| formula | symmetry | case | functional | remark | vertical emission energy for radiative hole capture at charge state +3 [eV] | vertical absorption energy for exciting a valence band electron to the defect at charge +4 [eV] |
|---|---|---|---|---|---|---|
| monoclinic HfO2 | P21/c | C on O's site, on the O site with 3 Hf neighbours at a mean 2.08 Å, net spin 0 μB at charge +4 and 1 μB at charge +3, in a metastable form at charge +3 | HISS | it has rearranged away from the named sites; the host also self-traps holes; such values missed their lab check | 1.86 | 4.81 |